Task: estimate the harmonic transition-state theory on RPBE//rev-vdW-DF2 result for the surface reaction Al(CH₂CHCH₂)(CH₃)_ads → Al(CH₃)_ads + CH₂CHCH₂_ads on NiAl(100), Al termination.
Answer: log10 of the forward rate constant in s⁻¹ at 200 °C 11.2, log10 of the forward rate constant in s⁻¹ at 300 °C 11.4, log10 of the forward rate constant in s⁻¹ at 400 °C 11.5 and log10 of the reverse rate coefficient in s⁻¹ per surface site at 300 °C, for unit coverages of the reacting species 0.6

Q: What does harmonic transition-state theory on rev-vdW-DF2 give for the surface reaction (CH₃)₂NNH₂* → N(CH₃)₂* + NH₂* on the (0001) facet of Ru precovered with 0.6 p-cymene nm⁻² (1.59 nm² cell, cymene: p-cymene) (remark: this method missed its lab check on clean surfaces' barriers; may be too fast, as any rise to the separated fragments isn't counted)?
A: The log10 of the forward rate constant in s⁻¹ at 200 °C is 10.3, the log10 of the forward rate constant in s⁻¹ at 300 °C is 10.9 and the log10 of the forward rate constant in s⁻¹ at 400 °C is 11.2.

Q: What does harmonic transition-state theory on r2SCAN+rVV10//rev-vdW-DF2 give for surface decomposition of CH₃I* to CH₃* + I* on the Al termination of Ni₂Al₃(101̄1) (remark: the same calculation in rev-vdW-DF2 missed its lab check on barriers)?
A: The log10 of the forward rate constant in s⁻¹ at 200 °C is 11.4, the log10 of the forward rate constant in s⁻¹ at 300 °C is 11.6, the log10 of the forward rate constant in s⁻¹ at 400 °C is 11.8, the log10 of the reverse rate coefficient in s⁻¹ per surface site at 300 °C, for unit coverages of the reacting species is -11.2 and the log10 of the reaction probability per incident gas molecule at 300 °C is 0.0.

Task: estimate the harmonic transition-state theory on rev-vdW-DF2 result for the NiSi(010) surface step SiHN(CH₃)₂(ad) → SiN(CH₃)₂(ad) + H(ad) (Ni/Si-terminated, cell edges b < a < c) (remark: this method missed its lab check on barriers).
Answer: log10 of the forward rate constant in s⁻¹ at 200 °C 7.3, log10 of the forward rate constant in s⁻¹ at 300 °C 8.7, log10 of the forward rate constant in s⁻¹ at 400 °C 9.7 and log10 of the reverse rate coefficient in s⁻¹ per surface site at 300 °C, for unit coverages of the reacting species 8.2

Q: What does harmonic transition-state theory on rev-vdW-DF2 give for the dissociation of adsorbed Co(CO)₄ into adsorbed Co(CO)₃ and CO on Si-terminated CoSi₂(111) with 8.1 preadsorbed H atoms per nm² (slab cell with a surface area of 1.12 nm²) (remark: this method missed its lab check on clean surfaces' barriers; the layer has a lower arrangement that the search missed; may be too fast, as any rise to the separated fragments isn't counted)?
A: The log10 of the forward rate constant in s⁻¹ at 200 °C is 7.5, the log10 of the forward rate constant in s⁻¹ at 300 °C is 8.5, the log10 of the forward rate constant in s⁻¹ at 400 °C is 9.2 and the log10 of the unblocked reaction probability per gas-surface encounter at 300 °C (no blocking by the layer) is 0.0.

Q: What does harmonic transition-state theory on RPBE//rev-vdW-DF2 give for the reaction IrCp(CO)2* + O* → Ir(cyclo[CCHCHCHCH])(CO)2* + OH* on Ir(211) precovered with 7.7 O per nm² (slab cell with a surface area of 1.82 nm²) (remark: an adsorbed state may be short-lived; may be too fast, as any rise to the separated fragments isn't counted)?
A: The log10(k_f/s⁻¹) at 200 °C, per site at unit coverages is 4.2, the log10(k_f/s⁻¹) at 300 °C, per site at unit coverages is 5.8 and the log10(k_f/s⁻¹) at 400 °C, per site at unit coverages is 6.9.

Task: estimate the harmonic transition-state theory on r2SCAN+rVV10//rev-vdW-DF2 result for the reaction chd* → cyclo[CH2CHCHCHCHCH]* + H* on Rh(111) precovered with 1.9 acac per nm² (1.57 nm² cell, acac: acetylacetonate, chd: 1,3-cyclohexadiene) (remark: the same calculation in rev-vdW-DF2 missed its lab check on clean surfaces' barriers; the slab's lower magnetic state isn't used; may be too fast, as any rise to the separated fragments isn't counted).
Answer: log10 of the forward rate constant in s⁻¹ at 200 °C 12.4, log10 of the forward rate constant in s⁻¹ at 300 °C 12.6 and log10 of the forward rate constant in s⁻¹ at 400 °C 12.7

Task: estimate the harmonic transition-state theory on r2SCAN+rVV10//rev-vdW-DF2 result for the reaction NH* + O* → OH* + N* on Al/Cu-terminated θ-CuAl2(101) (remark: the same calculation in rev-vdW-DF2 missed its lab check on barriers).
Answer: log10(k_f/s⁻¹) at 200 °C, per site at unit coverages -1.3, log10(k_f/s⁻¹) at 300 °C, per site at unit coverages 1.2 and log10(k_f/s⁻¹) at 400 °C, per site at unit coverages 3.0

Task: estimate the harmonic transition-state theory on rev-vdW-DF2 result for the surface reaction TiF₄* + SiH₃* → TiF₃* + SiH₃F* on an Si/Ti-terminated (131) slab of the C54 polymorph of TiSi₂ (axes a < b < c) (remark: this method missed its lab check on barriers).
Answer: log10(k_f/s⁻¹) at 200 °C, per site at unit coverages 0.9, log10(k_f/s⁻¹) at 300 °C, per site at unit coverages 3.1, log10(k_f/s⁻¹) at 400 °C, per site at unit coverages 4.6 and log10 of the reverse rate coefficient in s⁻¹ per surface site at 300 °C, for unit coverages of the reacting species 4.7

Q: What does harmonic transition-state theory on optB88-vdW//rev-vdW-DF2 give for the reaction NHNH* → 2 NH* on Pt(111) (remark: the same calculation in rev-vdW-DF2 missed its lab check on barriers)?
A: The log10 of the forward rate constant in s⁻¹ at 200 °C is -1.5, the log10 of the forward rate constant in s⁻¹ at 300 °C is 1.1, the log10 of the forward rate constant in s⁻¹ at 400 °C is 2.9, the log10 of the reverse rate coefficient in s⁻¹ per surface site at 300 °C, for unit coverages of the reacting species is -9.3 and the log10 of the reaction probability per incident gas molecule at 300 °C is -3.7.

Q: What does harmonic transition-state theory on rev-vdW-DF2 give for loss of one I from adsorbed SiI₂OC(CH₃)(CHC(CH₃)(O)) to adsorbed SiIOC(CH₃)(CHC(CH₃)(O)) plus adsorbed I on Sc/Si-terminated ScSi(010) in the c < a < b setting (remark: this method missed its lab check on barriers; further bonds break past the saddle)?
A: The log10 of the forward rate constant in s⁻¹ at 200 °C is 11.2, the log10 of the forward rate constant in s⁻¹ at 300 °C is 11.5, the log10 of the forward rate constant in s⁻¹ at 400 °C is 11.7 and the log10 of the reverse rate coefficient in s⁻¹ per surface site at 300 °C, for unit coverages of the reacting species is 1.4.

Q: What does harmonic transition-state theory on rev-vdW-DF2 give for the reaction Al(Me-amd)(C2H5)* → Al(Me-amd)* + C2H5* on Al/Cu-terminated η2-CuAl(001) (axes b < c < a) (Me-amd: N,N'-dimethylacetamidinate) (remark: this method missed its lab check on barriers; a much lower path may exist)?
A: The log10 of the forward rate constant in s⁻¹ at 200 °C is -1.8, the log10 of the forward rate constant in s⁻¹ at 300 °C is 1.4, the log10 of the forward rate constant in s⁻¹ at 400 °C is 3.6 and the log10 of the reverse rate coefficient in s⁻¹ per surface site at 300 °C, for unit coverages of the reacting species is 6.7.

Q: What does harmonic transition-state theory on r2SCAN+rVV10//rev-vdW-DF2 give for CH₃NH* dissociation into CH₃* and NH* on the Al/Ru-terminated RuAl(110) surface (remark: the same calculation in rev-vdW-DF2 missed its lab check on barriers; the slab's lower magnetic state isn't used)?
A: The log10 of the forward rate constant in s⁻¹ at 200 °C is -0.1, the log10 of the forward rate constant in s⁻¹ at 300 °C is 2.2, the log10 of the forward rate constant in s⁻¹ at 400 °C is 3.9 and the log10 of the reverse rate coefficient in s⁻¹ per surface site at 300 °C, for unit coverages of the reacting species is -5.4.

Q: What does harmonic transition-state theory on RPBE//rev-vdW-DF2 give for the reaction ZrCpCl2* → ZrCpCl* + Cl* on Al-terminated D023-ZrAl3(110)?
A: The log10 of the forward rate constant in s⁻¹ at 200 °C is 9.1, the log10 of the forward rate constant in s⁻¹ at 300 °C is 9.8, the log10 of the forward rate constant in s⁻¹ at 400 °C is 10.2 and the log10 of the reverse rate coefficient in s⁻¹ per surface site at 300 °C, for unit coverages of the reacting species is 6.7.

Q: What does harmonic transition-state theory on rev-vdW-DF2 give for the elementary step C₂H₂* → CHC* + H* on the Si-terminated (210) surface of HfSi (cell with b < c < a) (remark: this method missed its lab check on barriers; the barrier may be too low, as DFT didn't follow the whole path)?
A: The log10 of the forward rate constant in s⁻¹ at 200 °C is 1.8, the log10 of the forward rate constant in s⁻¹ at 300 °C is 3.9, the log10 of the forward rate constant in s⁻¹ at 400 °C is 5.4, the log10 of the reverse rate coefficient in s⁻¹ per surface site at 300 °C, for unit coverages of the reacting species is 7.4 and the log10 of the reaction probability per incident gas molecule at 300 °C is 0.0.

Task: estimate the harmonic transition-state theory on rev-vdW-DF2 result for the reaction Si2H6* → SiH3SiH2* + H* on Si-terminated tetragonal MoSi2(112) precovered with 3.6 (Cp) per nm² (1.65 nm² cell) (remark: this method missed its lab check on clean surfaces' barriers; the layer rearranges into a higher form than its reference, and a lower one may exist; the search may have missed a lower arrangement of the layer).
Answer: log10 of the forward rate constant in s⁻¹ at 200 °C -0.1, log10 of the forward rate constant in s⁻¹ at 300 °C 1.9, log10 of the forward rate constant in s⁻¹ at 400 °C 3.3, log10 of the reverse rate coefficient in s⁻¹ per surface site at 300 °C, for unit coverages of the reacting species 4.4 and log10 of the unblocked reaction probability per gas-surface encounter at 300 °C (no blocking by the layer) -10.8

Q: What does harmonic transition-state theory on optB88-vdW//rev-vdW-DF2 give for surface decomposition of SiBrCH₃* to SiCH₃* + Br* on the Si termination of Mo₅Si₃(110) (remark: the same calculation in rev-vdW-DF2 missed its lab check on barriers)?
A: The log10 of the forward rate constant in s⁻¹ at 200 °C is 7.1, the log10 of the forward rate constant in s⁻¹ at 300 °C is 8.0, the log10 of the forward rate constant in s⁻¹ at 400 °C is 8.7 and the log10 of the reverse rate coefficient in s⁻¹ per surface site at 300 °C, for unit coverages of the reacting species is 3.8.

Task: estimate the harmonic transition-state theory on RPBE//rev-vdW-DF2 result for H loss from Si₃H₈* to give SiH₃SiHSiH₃* and H* on the Si-terminated (110) facet of Mo₃Si already carrying 17.0 O adatoms per nm² (slab cell with a surface area of 1.35 nm²) (remark: the surface itself rearranges; the layer rearranges into a lower form than its reference; an adsorbed state may be short-lived; it may split as it lands; the layer has a lower arrangement that the search missed; the saddle has no imaginary mode on a rigid slab; counts from the reactant's rearranged layer; the top may be too high, as its layer is in a higher form than the reactant's; the search may have missed a lower arrangement of the layer; may include a further rebuilding of the surface; may be too fast, as any rise to the separated fragments isn't counted; the reactant is unbound in this method, so this means little).
Answer: log10 of the forward rate constant in s⁻¹ at 200 °C -7.4, log10 of the forward rate constant in s⁻¹ at 300 °C -4.0 and log10 of the forward rate constant in s⁻¹ at 400 °C -1.6

Q: What does harmonic transition-state theory on RPBE//rev-vdW-DF2 give for HCOOH(ads) → HCOO(ads) + H(ads) on Mo(321) at a C₆H₆ precoverage of 1.2 nm⁻² (slab cell with a surface area of 1.67 nm²)?
A: The log10 of the forward rate constant in s⁻¹ at 200 °C is 4.4, the log10 of the forward rate constant in s⁻¹ at 300 °C is 5.8, the log10 of the forward rate constant in s⁻¹ at 400 °C is 6.8 and the log10 of the reverse rate coefficient in s⁻¹ per surface site at 300 °C, for unit coverages of the reacting species is -7.3.

Q: What does harmonic transition-state theory on r2SCAN+rVV10//rev-vdW-DF2 give for the reaction Hf(NH2)CpCl3* → HfCp(NH)Cl3* + H* on Hf/N-terminated HfN(100) (remark: the same calculation in rev-vdW-DF2 missed its lab check on barriers)?
A: The log10 of the forward rate constant in s⁻¹ at 200 °C is 3.1, the log10 of the forward rate constant in s⁻¹ at 300 °C is 4.8, the log10 of the forward rate constant in s⁻¹ at 400 °C is 5.9 and the log10 of the reverse rate coefficient in s⁻¹ per surface site at 300 °C, for unit coverages of the reacting species is -5.2.

Task: estimate the harmonic transition-state theory on optB88-vdW//rev-vdW-DF2 result for the reaction AlH3(N(CH3)3)* → AlH2(N(CH3)3)* + H* on Al-terminated γ-TiAl(110) precovered with 8.8 Cl per nm² (slab cell with a surface area of 1.37 nm²) (remark: the same calculation in rev-vdW-DF2 missed its lab check on clean surfaces' barriers; the surface itself rearranges; the layer rearranges into a lower form than its reference; an adsorbed state may be short-lived; it may split as it lands; the layer has a lower arrangement that the search missed; counts from the reactant's rearranged layer; the search may have missed a lower arrangement of the layer; may include a further rebuilding of the surface; the layer is metastable; no saddle, as the path falls straight to the products; may be too fast, as any rise to the separated fragments isn't counted).
Answer: log10 of the forward rate constant in s⁻¹ at 200 °C 8.1, log10 of the forward rate constant in s⁻¹ at 300 °C 8.8 and log10 of the forward rate constant in s⁻¹ at 400 °C 9.3

Q: What does harmonic transition-state theory on RPBE//rev-vdW-DF2 give for the dissociation of adsorbed SiClI₂ into adsorbed SiClI and I on the Si/Ti-terminated Ti₅Si₃(0001) surface (remark: the program warned about an electronic state)?
A: The log10 of the forward rate constant in s⁻¹ at 200 °C is 6.1, the log10 of the forward rate constant in s⁻¹ at 300 °C is 7.2, the log10 of the forward rate constant in s⁻¹ at 400 °C is 8.0 and the log10 of the reverse rate coefficient in s⁻¹ per surface site at 300 °C, for unit coverages of the reacting species is -4.6.